DFT results

## Zn(C10H13N2O8)⁻ (aq), distorted octahedral, singlet, ligand bound by 2 amine N and 4 carboxyl O, protonated at carboxyl O; ligand, in any protonation state: ethylenediaminetetraacetate
ωB97M-V/SMD//B3LYP-D4 with no outer waters results
min. WBI, Zn–O(ligand carboxyl): 0.07
largest Wiberg bond index between Zn and a carboxyl O of the ligand: 0.14
lowest Zn–N(amino) Wiberg bond order: 0.09
maximum Wiberg bond index between Zn and ligand amine N: 0.10